Task: estimate the r2SCAN result for Sc₄V₇C₉ in Cm.
Answer: density 4.88 g/cm³, energy above competing phases 94 meV/atom, cohesive energy 6.43 eV/atom and states at Fermi level 0.48 per eV per atom

Q: What does PBEsol give for TiGe₂O₆ in C2/c?
A: The density is 4.13 g/cm³ and the energy above competing phases is 68 meV/atom.

Task: estimate the r2SCAN result for Lu₃NiRh₂ in P4/mmm.
Answer: density 11.99 g/cm³, energy above competing phases 20 meV/atom, cohesive energy 5.56 eV/atom and states at Fermi level 0.45 per eV per atom

Q: What does r2SCAN give for LiCa₂YO₄ in I4₁/amd?
A: The density is 3.79 g/cm³, the energy above competing phases is 54 meV/atom and the cohesive energy is 5.79 eV/atom.

Task: estimate the r2SCAN result for Ba₈Ti₄O₁₅(O₂) in P1.
Answer: density 5.17 g/cm³, energy above competing phases 23 meV/atom and cohesive energy 6.03 eV/atom

Task: estimate the r2SCAN result for CaZn3Al2 in P63/mmc.
Answer: density 4.46 g/cm³, cohesive energy 2.46 eV/atom and states at Fermi level 0.334 per eV per atom

Q: What does r2SCAN give for Sc3ZrGaSi2Te in Cmcm?
A: The density is 4.88 g/cm³, the energy above competing phases is 26 meV/atom, the cohesive energy is 4.98 eV/atom and the states at Fermi level is 0.54 per eV per atom.

Q: What does r²SCAN+rVV10 give for NaThMg₂P₂N in P4/nmm?
A: The density is 4.56 g/cm³, the energy above competing phases is -10 meV/atom and the cohesive energy is 4.47 eV/atom.

Q: What does r2SCAN give for Sm2Ti2O7 in P21?
A: The density is 6.34 g/cm³ and the energy above competing phases is -26 meV/atom.

Task: estimate the r²SCAN+rVV10 result for Cs₅AuI₄ in C2/m.
Answer: density 5.03 g/cm³, energy above competing phases 13 meV/atom and cohesive energy 2.83 eV/atom

Task: estimate the r2SCAN result for ScGe in Cmcm.
Answer: density 4.80 g/cm³, energy above competing phases 108 meV/atom, cohesive energy 4.74 eV/atom and states at Fermi level 0.51 per eV per atom

Task: estimate the r2SCAN result for Y2Si4N7 in P1.
Answer: density 4.06 g/cm³, energy above competing phases 60 meV/atom and cohesive energy 6.10 eV/atom

Task: estimate the r2SCAN result for Ni2PtGa in P4/mmm.
Answer: density 12.70 g/cm³, energy above competing phases -16 meV/atom, cohesive energy 4.85 eV/atom and states at Fermi level 0.46 per eV per atom

Q: What does r²SCAN+rVV10 give for Sn₃O₄F₄ in P4̄m2?
A: The density is 5.85 g/cm³, the energy above competing phases is 43 meV/atom and the cohesive energy is 4.54 eV/atom.

Task: estimate the r2SCAN result for CsCa₃O in Cmcm.
Answer: density 2.00 g/cm³, energy above competing phases 79 meV/atom, cohesive energy 3.16 eV/atom and states at Fermi level 0.72 per eV per atom

Measurements on Ni3GaSb (ε, hexagonal, P63/mmc) find a density of 8.56 g/cm³ (calculated from lattice parameters, X-ray density).
Q: What does r2SCAN give for Ni₃GaSb in P6̄m2?
A: The density is 8.81 g/cm³, the energy above competing phases is -11 meV/atom, the cohesive energy is 4.18 eV/atom and the states at Fermi level is 0.46 per eV per atom.

Task: estimate the r2SCAN result for Hf6TeO14 in P-1.
Answer: density 9.29 g/cm³, energy above competing phases 41 meV/atom and cohesive energy 7.19 eV/atom

Task: estimate the r2SCAN result for NiMnO₂ in R3̄m.
Answer: density 6.18 g/cm³, energy above competing phases 74 meV/atom and cohesive energy 4.93 eV/atom

Q: What does r2SCAN give for K₆Li₄Ba₅Mg₅H₃₀ in P1?
A: The density is 2.60 g/cm³ and the cohesive energy is 2.44 eV/atom.

Q: What does r2SCAN give for V4Ni12Cu3Zn in P4mm?
A: The density is 8.74 g/cm³, the energy above competing phases is 14 meV/atom, the cohesive energy is 4.56 eV/atom and the states at Fermi level is 0.54 per eV per atom.

Task: estimate the r2SCAN result for NaZr2TaN4 in R-3m.
Answer: density 7.51 g/cm³, energy above competing phases 96 meV/atom, cohesive energy 6.39 eV/atom and states at Fermi level 0.14 per eV per atom

Task: estimate the r2SCAN result for Cs₂Rh₄SiAs₃ in Amm2.
Answer: density 6.40 g/cm³, energy above competing phases 26 meV/atom, cohesive energy 4.35 eV/atom and states at Fermi level 0.17 per eV per atom

Task: estimate the r2SCAN result for La₃Sc₂Hf₅N₁₀ in C2/m (spin-unpolarized).
Answer: density 9.61 g/cm³, cohesive energy 6.81 eV/atom and states at Fermi level 0.25 per eV per atom

Q: What does r2SCAN give for Ba2ZnTeF4 in Pm?
A: The density is 5.24 g/cm³, the energy above competing phases is 51 meV/atom and the cohesive energy is 4.64 eV/atom.

Q: What does r²SCAN+rVV10 give for PbZn(BO₃)₂ in P2/c?
A: The density is 6.35 g/cm³ and the cohesive energy is 5.39 eV/atom.

Q: What does r2SCAN give for Ni₃SbAs in Amm2?
A: The density is 8.65 g/cm³, the energy above competing phases is 71 meV/atom, the cohesive energy is 4.06 eV/atom and the states at Fermi level is 0.57 per eV per atom.

Task: estimate the r2SCAN result for MgAl₂GeN₄ in Pc.
Answer: density 3.90 g/cm³, energy above competing phases 15 meV/atom and cohesive energy 5.16 eV/atom

Q: What does r2SCAN give for Hf₂Si₂SbSe in P4/nmm?
A: The density is 8.97 g/cm³, the energy above competing phases is 28 meV/atom, the cohesive energy is 5.33 eV/atom and the states at Fermi level is 0.25 per eV per atom.

Task: estimate the r²SCAN+rVV10 result for LaBiGeO₆ in P312.
Answer: density 6.90 g/cm³, energy above competing phases 35 meV/atom and cohesive energy 5.21 eV/atom

When InTe (tetragonal, I4/mcm) is measured, the density is 6.29 g/cm³.
Q: What does r²SCAN+rVV10 give for InTe in P6₃/mmc?
A: The density is 5.65 g/cm³, the energy above competing phases is -41 meV/atom and the cohesive energy is 3.01 eV/atom.

Q: What does r2SCAN give for TiCrC2 in P21/m?
A: The density is 5.46 g/cm³, the energy above competing phases is 67 meV/atom, the cohesive energy is 6.27 eV/atom and the states at Fermi level is 0.38 per eV per atom.

Q: What does r2SCAN give for NiIrSi₂ in Pmn2₁?
A: The density is 9.63 g/cm³, the energy above competing phases is 0 meV/atom, the cohesive energy is 5.92 eV/atom and the states at Fermi level is 0.15 per eV per atom.